Simulation summary

Formula	Case	Method	Remark	Mean effective coordination number of Si	Mean bond length of Si [Å]	Mean Bader charge of Si [e]	Mean change in the bond vectors far from the dopants [Å]
unsupported (111) nanosheet comprising 6 cationic layers of m-ZrO2 (P21/c)	bare, doped with 1 Si for Zr per 49 Å² cell, dopants in the outermost cation layer	r2SCAN+rVV10	not checked against measurements	3.9	1.644	3.19	0.02